According to r2SCAN meta-GGA, O_i-Ti_Hf in monoclinic hafnium dioxide (space group P2_1/c) (defect charge -2, O site with CN = 3, host d(O–Hf) = 2.04–2.14 Å) (remark: such values missed their lab check, which had only other elements; the frozen core may make Hf's shifts 10 to 20% too large) has a ΔEB(Hf 4f) w.r.t. perfect bulk (initial-state approx., 1 atom, 1.5 Å from defect center) of -0.34 eV, a ΔEB(Hf 4f) w.r.t. perfect bulk (initial-state approx., 1 atom, 2.3 Å from defect center) of -0.52 eV, a ΔEB(Hf 4f) w.r.t. perfect bulk (initial-state approx., 1 atom, 2.4 Å from defect center) of -0.23 eV and a ΔEB(Hf 4f) w.r.t. perfect bulk (initial-state approx., 1 atom, 4.5 Å from defect center) of -0.37 eV.
At the r2SCAN meta-GGA level, v_O-Si_Hf in ordered Hf0.5Zr0.5O2 (space group Pc) (polar orthorhombic phase, alternating Hf/Zr (001) layers, charge state 0, O site coordinated by 2 Hf (2.04–2.13 Å) and 1 Zr (2.17 Å)) (remark: such values missed their lab check, which had only other elements; the frozen core may make Hf's shifts 10 to 20% too large) shows a ΔEB(Hf 4f) w.r.t. perfect bulk (initial-state approx., 1 atom, 2.9 Å from defect center) of 0.15 eV.